Calculated properties

Formula  Symmetry  Case  Theory  Result
CoPt3  Pm-3m  V substituting for Co, 1 in 8  DFT (LDA)  density of states within about 0.4 eV of the Fermi level 1.389 states/eV per atom; spin polarisation near the Fermi level -38.22 %; net spin moment of the cell 16.92 μB; largest spin moment on one atom 1.844 μB
HfPt3Se5Te3  P3m1  neutral V_{Se} defect (site 2 of 5), calculated in a cell of 36 atoms  HSE06+D3(BJ)  density of states within about 0.4 eV of the Fermi level 0.244 states/eV per atom
TaTi2C2Si  P-3m1  -  MS0  density of states within about 0.4 eV of the Fermi level 0.260 states/eV per atom
FeIrO4  I41md  -  DFT-HSE06  density of states within about 0.4 eV of the Fermi level 0.014 states/eV per atom; largest spin moment on one atom 1.809 μB